{"compound": "InScS3", "space_group": "Cmc21, orthorhombic", "method": "r2SCAN+D3(BJ)", "energy of formation [eV per atom]": -1.53}
{"compound": "Sn2PtSe6", "space_group": "P-31m", "system": "+1.5% biaxial strain in the (0001) plane", "method": "LDA", "remark": "without LO-TO splitting", "top optical phonon [cm⁻¹]": 227}
{"compound": "NiNb3", "space_group": "Pm-3n, cubic", "method": "HSE06", "remark": "doubtful: it includes the strain energy of another functional's geometry", "energy of formation [eV per atom]": -0.03}
{"compound": "RuSrP", "space_group": "P4/nmm, tetragonal", "method": "PBEsol", "density of states within about 0.2 eV of the Fermi level [states/eV per atom]": 0.587, "shear modulus (Hill average) [GPa]": 32.73, "Young's modulus (Hill average) [GPa]": 78.63, "elastic constant C11 [GPa]": 150.0, "elastic constant C12 [GPa]": 48.02, "elastic constant C13 [GPa]": 16.92}
{"compound": "Sn4Ge7Si", "space_group": "P3m1", "method": "SOGGA", "volume [Å³ per atom]": 25.9}
{"compound": "RhPt3", "space_group": "Pm-3m, cubic", "method": "MACE-MPA-0 (machine-learned potential)", "volume [Å³ per atom]": 15.3}
{"compound": "B2AsN", "space_group": "P-4m2, tetragonal", "method": "rev-vdW-DF2", "lowest optical phonon at the zone centre (negative if imaginary) [cm⁻¹]": 315.4}
{"compound": "NaBrF2", "space_group": "P63/mmc, hexagonal", "system": "at 8 gigapascals", "method": "GW (G₀W₀@r2SCAN)", "calculated band gap [eV]": 4.84}
{"compound": "PbSr2Se3", "space_group": "P-3m1, trigonal", "method": "AM05", "energy of formation [eV per atom]": -1.52}
{"compound": "YSi2NbO8", "space_group": "I-4m2, tetragonal", "method": "LDA", "volume [Å³ per atom]": 10.9}
{"compound": "Sn2ZrS3Se3", "space_group": "P3m1, trigonal", "system": "+0.5% isotropic strain within the (0001) plane", "method": "PET-OMat-S+D3(BJ) (machine-learned potential)", "lowest optical phonon at the zone centre (negative if imaginary) [cm⁻¹]": 20.03}
{"compound": "LaTa2Ru3", "space_group": "P4/mmm", "method": "r2SCAN", "resistivity times mean free path, ρλ (along c) [10⁻¹⁶ Ω m²]": 13.28}